First-principles data

amorphous phase of In-Ga-Zn-O with 1:4:1 cation stoichiometry, O atom (bonded to 2 Ga and 1 Zn; 2.72 Å from the defect) at interstitial H (charge -1; as H on metal; nearest metals Ga at 1.6 Å, Ga at 2.9 Å, Ga at 3.1 Å, In at 3.2 Å and In at 3.2 Å)
functional: r²SCAN
remark: not checked against measurements; a learned potential made the glass; usually not the lowest form at this charge; includes a lasting rearrangement of the glass; without the cell's charged background, about 0.2 eV higher per unit of positive charge; with the core hole its sign may differ
O 1s BE shift (initial state only) vs. mean O BE of the defect-free film: -0.39 eV
initial-state oxygen 1s core-electron binding energy minus that of the same atom without the defect: -0.34 eV

the aqueous reaction H4F2O3Si3 (SMILES F[Si]1(F)O[SiH2]O[SiH2]O1) + H2O → SiF2(OH)(OSiH2OSiH2OH), undissociated molecules at 1 mol/L in pure water, no explicit solvent
functional: DLPNO-CCSD(T)/CBS//B3LYP-D4 plus ωB97M-V/SMD solvation
remark: checked against only a few measurements
G(products) − G(reactants) at 25 °C: 5.9 kJ/mol

amorphous phase of In-Ga-Zn-O with 3:1:2 cation stoichiometry, In atom (bonded to 6 O; to 5 O without the defect; 2.59 Å from the defect) at interstitial H (charge -1; as a hydroxyl; nearest metals In at 2.6 Å, In at 2.7 Å, In at 3.0 Å, In at 3.0 Å and In at 3.1 Å)
functional: LAK on r2SCAN geometries
remark: such values missed their lab check, which had only other elements; a learned potential made the glass; the structure isn't a minimum in HSE06; it may ionize in a larger cell; metals trap two of the electrons, and in HSE06 such forms are almost never as stable as charge +1; includes a lasting rearrangement of the glass
nuclear quadrupole interaction constant C_Q(¹¹⁵In): 165 MHz

silicon–hydrogen bond cleavage by the HF<sub>2</sub>⁻ ion in water for silicon modeled as a SiH(SiH<sub>3</sub>)<sub>2</sub>-H cluster, no further explicit waters, etchant at 1 mol/L, associative path
functional: DLPNO-CCSD(T)/CBS//B3LYP-D4 plus ωB97M-V/SMD solvation
remark: this method missed its lab check; the change with temperature is unreliable; with so few waters the separated reactants lie too high, so the etchant seems too reactive
log10(k<sub>Eyring</sub>/s⁻¹) per bond at 80 °C with 1 mol/L etchant: 0.2

β-Si<sub>3</sub>N<sub>4</sub>(0001) with 6.0 NH<sub>2</sub>/nm² and 6.0 NH/nm², band of the symmetric N-H stretch of weakly hydrogen-bonded NH2 bonded to Si (2 modes per cell) at the reacting site before the step N-H* + SiH3(NiPr2) → N-SiH3* + HNiPr2, A<sub>cell</sub> = 1.5 nm²
functional: r2SCAN+rVV10
remark: such values missed their lab check in r2SCAN+rVV10
intensity-weighted ⟨ν̃_harm⟩: 3499 cm⁻¹
harmonic wavenumber after deuteration (H → D): 2529 cm⁻¹

2H-MoSe2 (P63/mmc) with Ta on 12.5% of the Mo sites (2.0×10²¹ cm⁻³), bulk layered crystal, periodic array of neutral dopants, at the undoped r2SCAN+rVV10 lattice, no spin-orbit coupling
functional: LAK on r2SCAN+rVV10 geometries
remark: the same calculation in HSE06 missed its lab check
conductivity effective mass of the undoped host with the same number of holes in the rigid-band model: 1.05 m₀
rigid-band unscreened plasma energy of the pristine host at equal hole density: 1.63 eV

the gas-phase reaction CrCp2 + HF → CrCpF + CpH
functional: transition-state theory on CCSD(T)//PBE0-D3(BJ)
remark: not checked against measurements; a ground state's spin is unsure; the program warned about an electronic state; the products need a change of spin; the barrier from the reactants' complex may be much higher
common logarithm of the pseudo-unimolecular rate constant in s⁻¹ at 200 °C with the co-reactant at 100 Pa: -4.1
common logarithm of the pseudo-unimolecular rate constant in s⁻¹ at 300 °C with the co-reactant at 100 Pa: -2.8
common logarithm of the pseudo-unimolecular rate constant in s⁻¹ at 400 °C with the co-reactant at 100 Pa: -1.9

e + V(O)H → H + VO+ + 2e (dissociative ionization, gas phase)
functional: B2GP-PLYP-D3(BJ)//ωB97X-D3(BJ)
remark: not checked against measurements
thermodynamic threshold (T = 0 K): 9.61 eV

gaseous NiS, name: nickel monosulfide
functional: B2GP-PLYP-D3(BJ)//ωB97X-D3(BJ)
remark: the singlet is spin-contaminated, so the true gap is probably about twice this
E(singlet) − E(triplet): 0.18 eV

amorphous In-Ga-Zn oxide (In:Ga:Zn = 4:2:3), metal atom (of those within 4 Å) whose 1s level changes most at an O vacancy (charge +2)
functional: LAK on r2SCAN geometries
remark: such values missed their lab check, which had only other elements; a learned potential made the glass; some sites include a lasting rearrangement of the glass
average magnitude of C_Q = e²qQ/h for ¹¹⁵In over 8 sites where the species is In: 250 MHz
lowest absolute value of C_Q(¹¹⁵In) across 8 sites occupied by indium: 164 MHz
unsigned quadrupolar coupling C_Q of the ¹¹⁵In nucleus, greatest value among 8 sites where the species is In: 358 MHz
spread (1 s.d.) in the absolute value of the nuclear quadrupole coupling constant C_Q of ¹¹⁵In among 8 sites where the atom is indium: 64 MHz
mean magnitude of the ¹¹⁵In quadrupolar coupling constant C_Q over the 3 sites coordinated by 4 O: 226 MHz
mean magnitude of the ¹¹⁵In quadrupolar coupling constant C_Q over the 5 sites coordinated by 5 O: 263 MHz

tetragonal strontium titanium trioxide, zinc substituting for titanium (Zn<sub>Ti</sub>), charge -2, atom: O with 1 Ti at 1.83 Å, 1 Zn at 2.05 Å and 4 Sr at 2.59 to 2.88 Å, 2.0 Å from the defect
functional: HSE06 ΔSCF on r2SCAN geometries
remark: such values missed their lab check
O 1s core-level shift relative to the same site in the perfect crystal: -0.20 eV
O 1s core-level binding energy shift relative to the average over O sites in the perfect crystal: -0.20 eV

0.25 ML O(fcc)/Ir(111)-(2×2), surface Ir atom (bonded to 9 Ir, and to F of the adsorbate; 1.2 Å below the adsorbate-free surface's top heavy atom) beside intact adsorbed ClF3, surface coverage 0.98 nm⁻²
functional: r2SCAN ΔSCF on r2SCAN+rVV10 geometries
remark: its lab check passed, but had no case like this; partly dissociated, with a bond stretched by over 18%; at best metastable, as a reacted form is lower
iridium 4f7/2 electron binding energy below the Fermi level after calibration against a single experimental peak: 60.60 eV
Ir 4f7/2 relative binding energy (substrate line set to zero): -0.21 eV
Ir 4f7/2 BE shift from the substrate line (initial-state part only): -0.23 eV
final-state relaxation term in BE(Ir 4f7/2) − BE(substrate Ir 4f7/2): 0.02 eV

unsupported (100) thin film of brookite-phase TiO<sub>2</sub> with 8 cation layers, indices in the a, b, c = 9.2, 5.4, 5.1 Å setting, adsorbate-free
functional: r2SCAN on r2SCAN+rVV10 geometries
remark: not checked against measurements; these methods wrongly put other TiO2 phases below rutile
relative energy E<sub>rel</sub> (bulk P42/mnm rutile = 0): 222.2 meV per cation
bulk transformation energy from rutile (P42/mnm) to the polymorph from which the slab was cut: -28.7 meV per cation

amorphous Al2O3 with 7.2 OH per nm², C atom (bonded to H, O and 2 C) of intact adsorbed iPrOH, coverage 0.90 per nm²
functional: PBEsol ΔSCF on r2SCAN+rVV10 geometries
remark: not checked against measurements; one small patch, and a learned potential made the glass; the surface is metastable, as it has a lower form
core-level C 1s binding-energy shift (relative to C bonded to H, O and 2 C in gaseous iPrOH): 0.19 eV

fourth intermediate in the aqueous cleavage of the Si-N bond of Si(NHSiH3)F2-NHSiH3 (a cluster model of silicon nitride) by HF2⁻, 3 further explicit waters, etchant at 1 mol/L, associative path; at this point: adduct
functional: B3LYP-D4/C-PCM
silicon–nitrogen separation along the bond to the leaving group: 1.990 angstrom

monoclinic β-Ga<sub>2</sub>O<sub>3</sub> (C2/m) with 8.33% of the Ga atoms replaced by Nb (3.2×10²¹ cm⁻³), periodic neutral impurity centers of C<sub>1h</sub> symmetry, 6 O in the first coordination shell, pristine r2SCAN lattice vectors, non-SOC calculation
functional: TASK on r2SCAN geometries
remark: not checked against measurements; dopant states pin the Fermi level, so the carrier count is an estimate
Fermi energy E<sub>F</sub> above the conduction-band minimum (CBM): 0.227 eV